Computed values

crystal, system, functional, remark, result
"V-substituted SiGe (F-43m, Ge-site dopant fraction 6.25%, dopant concentration 1.5×10²¹ cm⁻³)", "non-SOC calculation, ordered alloy host at its undoped r2SCAN lattice constants, periodic neutral impurity array", TASK on r²SCAN geometries, not checked against measurements, "shift of the lowest majority-spin VBM-derived level upon doping -0.347 eV; spectral weight of the lowest level of the split valence band edge (majority spin) 73 %; shift due to doping of the second-lowest majority-spin level arising from the splitting of the valence band maximum (VBM) 1.548 eV; spectral weight of the second-lowest-energy component of the split valence band maximum in the majority-spin channel 16 %; change in energy on doping of the third-lowest level split from the valence band edge, majority spin 1.992 eV; spectral weight of the third-lowest level into which the valence band edge splits, majority spin 8 %"
"0.781 at.% V-substituted Si (Fd-3m, impurity density 3.9×10²⁰ cm⁻³)", "periodically repeated neutral dopants, lattice constants fixed at the undoped r2SCAN values, no SOC", LAK on r²SCAN geometries, not checked against measurements; its carriers are neither clearly free nor bound; the valence band edge is ill-defined, "doping-induced energy shift of the lowest VBM sublevel, minority spin -0.309 eV; minority-spin spectral weight carried by the lowest level arising from the splitting of the valence band maximum (VBM) 15 %; minority-spin VB edge shift (doped − undoped), second-lowest split level 0.058 eV; spectral weight of the second-lowest minority-spin level derived from the valence-band edge 82 %"
bulk ZnO (P63mc) in which arsenic occupies 6.25% of the zinc positions (impurity density 2.6×10²¹ cm⁻³), "neutral dopants repeated periodically, r2SCAN lattice constants of the undoped host, site symmetry m (C_s), SOC neglected", LAK on r²SCAN geometries, not checked against measurements, energy shift upon doping of the lowest component of the split valence band maximum -0.098 eV; spectral weight of the lowest sublevel of the split valence band edge 13 %; energy shift upon doping of the second-lowest component of the split valence band maximum 0.000 eV; spectral weight of the second-lowest sublevel of the split valence band edge 53 %
Ia-3 phase of In2O3 in which bismuth substitutes for 6.25% of the indium atoms (1.9×10²¹ dopants per cm³), "ordered neutral dopants, site CN = 6 (O neighbors), undoped-host lattice (r2SCAN), site sym. -3, w/o SOC", LAK on r²SCAN geometries, "not checked against measurements; another form is close in energy, and other methods may prefer it", energy shift upon doping of the lowest component of the split valence band maximum -0.086 eV; spectral weight of the lowest sublevel of the split valence band edge 54 %; energy shift upon doping of the second-lowest component of the split valence band maximum -0.007 eV; spectral weight of the second-lowest sublevel of the split valence band edge 40 %
"MgZnO2:Zr (space group Pmc2₁) with Zr substituting 12.5% of Zn, [Zr_Zn] = 2.6×10²¹ cm⁻³", "non-SOC calculation, ordered alloy host at its undoped r2SCAN lattice constants, periodic neutral impurity array", TASK on r²SCAN geometries, not checked against measurements; the host is distorted throughout the cell; the valence band edge is ill-defined, energy shift upon doping of the lowest component of the split valence band maximum -0.503 eV; spectral weight of the lowest sublevel of the split valence band edge 12 %; energy shift upon doping of the second-lowest component of the split valence band maximum -0.064 eV; spectral weight of the second-lowest sublevel of the split valence band edge 44 %
crystalline silicon (Fd-3m) doped to 1.5×10²¹ cm⁻³ with substitutional manganese (3.12 atomic percent), "periodically repeated neutral dopants, lattice constants fixed at the undoped r2SCAN values, no SOC", LAK on r²SCAN geometries, not checked against measurements; its carriers are neither clearly free nor bound; the valence band edge is ill-defined, shift of the lowest majority-spin VBM-derived level upon doping -0.493 eV; spectral weight of the lowest level of the split valence band edge (majority spin) 50 %; shift due to doping of the second-lowest majority-spin level arising from the splitting of the valence band maximum (VBM) 0.993 eV; spectral weight of the second-lowest-energy component of the split valence band maximum in the majority-spin channel 44 %
Si3Ge (P-4m2) doped with nitrogen to 2.5×10²⁰ cm⁻³ (0.694% of the silicon sites), "ordered alloy, periodic array of neutral dopants, site next to 4 Si, undoped r2SCAN lattice, site symmetry m, no SOC", LAK on r²SCAN geometries, not checked against measurements, shift of the lowest majority-spin VBM-derived level upon doping -0.025 eV; spectral weight of the lowest level of the split valence band edge (majority spin) 60 %; shift due to doping of the second-lowest majority-spin level arising from the splitting of the valence band maximum (VBM) 0.048 eV; spectral weight of the second-lowest-energy component of the split valence band maximum in the majority-spin channel 34 %
"W_Sn-doped Zn2SnO4 (P4122) at 12.5% site fraction, 1.5×10²¹ W/cm³", "periodically repeated neutral dopants, lattice constants fixed at the undoped r2SCAN values, no SOC", DFT-r2SCAN, "not checked against measurements; dopant states pin the Fermi level, so the carrier count is an estimate", shift of the lowest majority-spin VBM-derived level upon doping -0.152 eV; spectral weight of the lowest level of the split valence band edge (majority spin) 21 %; shift due to doping of the second-lowest majority-spin level arising from the splitting of the valence band maximum (VBM) -0.006 eV; spectral weight of the second-lowest-energy component of the split valence band maximum in the majority-spin channel 77 %
"Zn-doped SiGe (F-43m, 7.3×10²⁰ cm⁻³, 3.12% of Si sites substituted)", "non-SOC calculation, ordered alloy host at its undoped r2SCAN lattice constants, periodic neutral impurity array", TASK on r²SCAN geometries, not checked against measurements, energy shift upon doping of the lowest component of the split valence band maximum -0.719 eV; spectral weight of the lowest sublevel of the split valence band edge 15 %; energy shift upon doping of the second-lowest component of the split valence band maximum 0.281 eV; spectral weight of the second-lowest sublevel of the split valence band edge 84 %
wurtzite-phase CdS (P6_3mc) with an In concentration of 2.8×10²⁰ cm⁻³ (1.39% of the Cd sites), "non-SOC calculation, ordered array of charge-neutral dopants, undoped r2SCAN+rVV10 cell parameters", LAK on r²SCAN geometries, not checked against measurements, energy shift upon doping of the lowest component of the split valence band maximum -0.246 eV; spectral weight of the lowest sublevel of the split valence band edge 8 %; energy shift upon doping of the second-lowest component of the split valence band maximum -0.001 eV; spectral weight of the second-lowest sublevel of the split valence band edge 90 %
AlN (space group P63mc) with 1.39% C occupancy of the Al sites (6.7×10²⁰ C atoms per cm³), "neutral dopants repeated periodically, r2SCAN lattice constants of the undoped host, site symmetry m (C_s), SOC neglected", LAK on r²SCAN geometries, "not checked against measurements; another form is close in energy, and other methods may prefer it", shift of the lowest majority-spin VBM-derived level upon doping -0.235 eV; spectral weight of the lowest level of the split valence band edge (majority spin) 15 %; shift due to doping of the second-lowest majority-spin level arising from the splitting of the valence band maximum (VBM) 0.047 eV; spectral weight of the second-lowest-energy component of the split valence band maximum in the majority-spin channel 80 %
"1.56 at.% O-substituted Ge (Fd-3m, impurity density 6.8×10²⁰ cm⁻³)", "periodic array of neutral dopants, at the undoped r2SCAN lattice, site symmetry mm2, no spin-orbit coupling, conduction band edge taken at L", LAK on r²SCAN geometries, "not checked against measurements; another form is close in energy, and other methods may prefer it", energy shift upon doping of the lowest component of the split valence band maximum -0.267 eV; spectral weight of the lowest sublevel of the split valence band edge 16 %; energy shift upon doping of the second-lowest component of the split valence band maximum -0.156 eV; spectral weight of the second-lowest sublevel of the split valence band edge 29 %; ΔE on doping of the third-lowest level into which the VB edge splits -0.018 eV; third-lowest split VB-edge level spectral weight 28 %